According to r2SCAN+rVV10, CuAl2Sn2P5 (copper aluminum tin phosphide) in P1, No. 1 has a net magnetization of 0.00 Bohr magnetons per atom. At the r2SCAN+rVV10 level, CuAsF5 in Cc, No. 9 shows a net magnetization of 0.00 Bohr magnetons per atom. According to DFT (r2SCAN), Mn4CoIr3 intermetallic in P6_3/mmc, No. 194 has a net magnetization of 0.00 Bohr magnetons per atom. According to r2SCAN+rVV10, SbAsSe4 in P1, No. 1 has a calculated smallest direct gap of 1.09 eV. According to DFT (r2SCAN), CoS (cobalt sulfide) in Pa-3, No. 205 has a heat of formation of -0.34 eV per atom. Experiment gives CoS (β, P63/mmc) a formation enthalpy of -19.8 kcal/mol, or -0.429 eV/atom (298 K). According to r2SCAN+rVV10, Ta3Ir3Bi2 intermetallic in Cm, No. 8 has a crystallographic density D_x of 15.64 g/cm3, a signed distance to the hull of all other phases (positive above) of 47 meV atom⁻¹, a cohesive energy (E_coh) of 7.05 eV per atom and a total density of states (TDOS) at E_F of 0.58 per eV per atom. According to DFT (r2SCAN), the (110) surface plane of Ca2MnNbO6 (calcium manganese niobium oxide) in P1, No. 1 has a specific surface energy of 1.19 J/m². According to r2SCAN+U+rVV10, Fe2O2(OH)2·H2O in P2_1, No. 4 has a crystallographic density D_x of 3.75 g/cm3 and a signed distance to the hull of all other phases (positive above) of 22 meV atom⁻¹. At the DFT (r2SCAN) level, Al2Ge (aluminum germanide) in P2_1/m, No. 11 shows a heat of formation of 0.12 eV per atom. According to DFT (r2SCAN), NbMo2GaB4 in Pmmm has a net magnetization of 0.00 Bohr magnetons per atom. According to r2SCAN+U, FeF3 (iron fluoride) in C2/m, No. 12 has a net magnetization of 0.00 Bohr magnetons per atom. At the DFT (r2SCAN) level, Fe2PdAl3 intermetallic in Pmmm, No. 47 shows a crystallographic density D_x of 6.33 g/cm3, a cohesive energy (E_coh) of 4.46 eV per atom and a total density of states (TDOS) at E_F of 0.308 per eV per atom. At the DFT (r2SCAN) level, AuRuO2 (gold ruthenium oxide) in Pmn2_1, No. 31 shows a calculated band gap of 0.00 eV. According to DFT (r2SCAN), Ca5Nb3O12 (calcium niobium oxide) in P-1, No. 2 has a maximum atomic magnetic moment μ_max of 0.29 Bohr magnetons, a magnetisation μ_0M of 0.00 T and an E(lowest non-FM order) − E(FM) of -33 meV per magnetic atom. At the DFT (r2SCAN) level, Cu6In in P4/mmm shows a crystallographic density D_x of 8.64 g/cm3, a signed distance to the hull of all other phases (positive above) of 27 meV atom⁻¹, a cohesive energy (E_coh) of 3.67 eV per atom and a total density of states (TDOS) at E_F of 0.31 per eV per atom. According to r2SCAN+rVV10, Cs2TlSb (cesium thallium antimonide) in Fm-3m, No. 225 has a calculated band gap of 0.43 eV.